Calculated properties

1. TaC, (110)-oriented film, approximately 8 Å thick, with Ti on the outermost Ta sites: PW91 density of states within about 0.2 eV of the Fermi level 0.359 states/eV per atom